DFT results

At the PET-OMAD-S (machine-learned potential) level, Li3Cd in Fm-3m (on the lattice of Li3Au) shows a Voigt–Reuss–Hill shear modulus of 11.64 GPa, an aggregate Young's modulus Y (VRH) of 32.07 GPa, an elastic stiffness c11 of 48.95 GPa, an elastic stiffness c12 of 41.43 GPa, an elastic stiffness c44 of 23.63 GPa and a Poisson's ratio (Voigt–Reuss–Hill average) of 0.378.

At the PBEsol level, NbMnSi in P-62m shows a magnetic moment per atom of 0.21 μB/atom.

According to SevenNet-l3i5+D3(BJ) (machine-learned potential), SrCaZr₂O₆ in P4/mmm (remark: without LO-TO splitting) has a highest Γ-point phonon frequency of 838 cm⁻¹.

At the PET-OMAD-S (machine-learned potential) level, Si2CGe in R3m shows a volume per atom of 15.0 Å³/atom.